Calculated properties

compound  case  theory  remark  result
SiO<sub>2</sub> (amorphous, surface OH: 4.1 nm⁻²)  band of the C-C stretch of CH3 bonded to C (mixed with the N-C stretch of CH3 bonded to N; the higher in wavenumber of 2 such; one mode per cell) at the reacting site before the step (O)2Hf(NEtMe)2* + H2O → (O)2Hf(NEtMe)(OH)* + HNEtMe (earlier: Hf(NEtMe)4 binds at O-H and loses NEtMe as HNEtMe, then the grafted group loses NEtMe as HNEtMe to another O-H), in-plane cell area of 1.5 nm²  GGA-PBEsol  not checked against measurements; one small patch, and a learned potential made the glass; rough, from few k-points  infrared intensity (per cell, summed over both in-plane directions) 77 km/mol
p(2×2) asymmetric-dimer phase of bare Si(100)  band of the twist of CH2 bonded to C and N (mixed with the wag of CH2 bonded to C and N; 4 modes per cell) at the reacting site after the step Hf(NEtMe)4 → Hf(NEtMe)3* + NEtMe*, in-plane cell area of 1.2 nm²  GGA-PBEsol  not checked against measurements; the product may have lower forms  infrared intensity (per cell, field normal to the surface) 1.5 km/mol